hydrogenated amorphous silicon carbonitride (SiCN:H) with 39% H (modelled as Si36N22C28H54), reaction Si-N + H2S → Si-SH + H-N of one molecule with one Si-N bond, mean over 3 typical bonds | r2SCAN+rVV10 (remark: barely checked against measurements; the glass is a bond-switching model; probably about 0.2 eV too low, to judge by coupled cluster on molecules; many such bonds gave no path; at some sites the attacked bond doesn't fully break; at some sites it includes a lasting rearrangement of the glass) | energy of the transition state with respect to the separated reactants (free molecule and glass): 1.57 eV
Ir(acac)3 adsorbed on O-precovered Ir(111) (5.0 O/nm²), 1.61 nm² cell, acac: acetylacetonate | RPBE//rev-vdW-DF2 (remark: the same calculation in rev-vdW-DF2 missed its lab check on clean surfaces) | adsorption energy E_ads (negative = bound): 2.15 eV | ΔE_ads relative to the clean surface (positive = weaker adsorption): 0.62 eV
gas-phase reaction Nb(CF3)Cl4 → NbCl4 + CF3 | ωB97M(2)//PBE0-D3(BJ) (remark: not checked against measurements) | bond dissociation energy at 298 K (as an enthalpy): 146.8 kJ/mol
gaseous GaO(OH)⁻, doublet, anion of: hydroxooxogallium | ωB97X-D3(BJ) | Ga Hirshfeld charge: 0.07 e | Hirshfeld charge q of the O atom bonded only to the central Ga: -0.68 e | net Hirshfeld charge of the hydroxide ligand: -0.39 e | Hirshfeld atomic spin population of gallium: 0.63 | Hirshfeld spin population on the terminal O atom bonded to the central Ga: 0.28 | sum of Hirshfeld spin populations on O and H of the hydroxo ligand: 0.09
amorphous In-Ga mixed oxide with a molar In-to-Ga ratio of 1:2, O atom (neighbours Ga at 1.89 Å (which has 4 O), Ga at 1.95 Å (4 O), Ga at 2.11 Å (4 O), In at 2.38 Å (6 O); 2.81 Å from the defect) at an O vacancy (charge +1; the missing O was bonded to 2 In and 1 Ga; nearest metals Ga at 1.9 Å, In at 2.7 Å, Ga at 3.0 Å, Ga at 3.2 Å and In at 3.2 Å) | HSE06 on r2SCAN geometries (remark: not checked against measurements; a learned potential made the glass; it may ionize in a larger cell; this form is never the stable one in HSE06) | ¹⁷O a_iso: -91.0 MHz | ¹⁷O hyperfine principal value (smallest in magnitude): -79.0 MHz | principal value of A(¹⁷O) with the second-largest magnitude: -80.0 MHz | largest-magnitude principal value of the ¹⁷O hyperfine tensor: -114 MHz
ZrAs2 (#62), r2SCAN-relaxed structure, b < a < c | DFT-PBEsol | specific Sharvin conductance, (111) plane: 0.105 ×10¹⁵ S/m²
the gas-phase reaction Rh(MeCp)(C2H4)2 → Rh(MeCp)(C2H4) + C2H4 | PBE0-D3(BJ) (remark: not checked against measurements) | bond dissociation energy at 298 K (as an enthalpy): 168.9 kJ/mol | entropy of reaction at 298 K and 1 bar: 166 J/(mol K)
BN (F-43m), Si migration by the vacancy mechanism, path: the lowest for long-range travel, on B's site, paired with a vacancy of B, charge -2 | DFT-PBEsol (remark: not checked against measurements) | lowest eigenvalue of the saddle-point elastic dipole tensor relative to the orientation-averaged ground state (positive for lattice expansion): -4.9 eV | intermediate principal value of the saddle-point elastic dipole tensor relative to the orientation-averaged ground state (positive = expansive): -3.5 eV | maximum eigenvalue of the elastic dipole difference P_saddle − ⟨P_gs⟩, with ⟨ ⟩ the average over orientations (positive = expansive): 13.7 eV
decomposition of surface-bound SiH3SiH2SiH2 to SiH2SiH2* and SiH3* on Ru/Si-terminated CsCl-type RuSi (110) | RPBE//rev-vdW-DF2 (remark: an adsorbate has partly split; the saddle has no imaginary mode on a rigid slab; an earlier saddle may be higher; further bonds break past the saddle) | barrier height from the adsorbed reactant to the transition state: 1.20 eV
the Σ17 (530)[001] symmetric tilt grain boundary in CsCl-type NiAl | DFT (r2SCAN) | site-to-nucleus distance of the largest interstitial site: 2.10 Å
the gas-phase reaction La(NMe2)3 → LaH(NMe2)2 + MeN=CH2 | PBE0-D3(BJ) (remark: not checked against measurements) | reaction enthalpy at 298 K: 200.0 kJ/mol | entropy of reaction at 298 K and 1 bar: 178 J/(mol K)
gas-phase reaction AlMeCl2(NCMe) → AlMeCl2 + MeCN, NCMe: acetonitrile | a collision-limit estimate on r2SCAN-D4//PBE0-D3(BJ) (remark: not checked against measurements) | log10 of an upper bound on the high-pressure rate constant in s⁻¹ at 200 °C: 5.7 | log10 of an upper bound on the high-pressure rate constant in s⁻¹ at 300 °C: 7.7 | log10 of an upper bound on the high-pressure rate constant in s⁻¹ at 400 °C: 9.1
β-Si3N4 (P63/m), Se on N's site, on the N site with 3 Si neighbours at a mean 1.73 Å, net spin 1 μB at charge +2 and 0 μB at charge +1, in a metastable form at charge +1 | r2SCAN + one-dimensional multiphonon theory with HSE06 coupling (remark: one charge would lose its carrier to a band; such values missed their lab check badly, and real capture can be far faster) | hole capture cross-section σ_p at room temperature via direct multiphonon emission, defect charge q = +1 before capture: 2e-22 cm²
gaseous Ir(allyl)(CO), name: (allyl)(carbonyl)iridium | B2GP-PLYP-D3(BJ)//ωB97X-D3(BJ) (remark: not checked against measurements) | VIE: 7.80 eV | AIE: 7.65 eV | E(neutral) − E(anion) with both at the neutral equilibrium geometry: 1.05 eV | AEA: 1.25 eV | vertical detachment energy (VDE) of the anion: 1.38 eV
an extra Al atom in amorphous MgAl2O4, Fermi level at mid-gap | HSE06 on r2SCAN geometries (remark: not checked against measurements; a learned potential made the glass) | preferred charge state: 3 e
reaction Cu(P(CH3)3)(acac)* → Cu(CH3C(O)CHC(CH2)O)(P(CH3)3)* + H* on Al-terminated θ-CuAl2(001), acac: acetylacetonate | harmonic transition-state theory on rev-vdW-DF2 (remark: this method missed its lab check on barriers; a reactant or product has no intact minimum) | log10 of the fraction of gas-phase collisions with the surface that lead to reaction at 300 °C: 0.0